First-principles data

hybrid DFT (HSE06) run on Ti2TaSn [No. 131], Hf_Ti defect, substitution level 1/16 (remark: doubtful: it includes the strain energy of another functional's geometry) finished: substitution energy E_sub = 0.16 eV
DFT (r2SCAN) run on Hg3STe2 [No. 44] finished: enthalpy of formation = -0.19 eV per atom